DFT results

r2SCAN run on O5 Ru1 W1 (Amm2) (remark: without LO-TO splitting) finished: top zone-centre optical mode = 907 cm^-1